Calculated properties

1. amorphous InGaZnO4 (cooled at 270 K/ps), O atom (bonded to 2 In and 2 Zn; 3.50 Å from the defect) at an O vacancy holding one H (charge +1; as H on metal; the missing O was bonded to 1 In and 3 Zn; nearest metals Zn at 1.9 Å, Zn at 2.3 Å, In at 2.6 Å, Zn at 2.9 Å and Ga at 3.2 Å): HSE06 on r²SCAN geometries (remark: such values missed their lab check; a learned potential made the glass; includes a lasting rearrangement of the glass) quadrupole coupling C_Q of ¹⁷O 5.10 MHz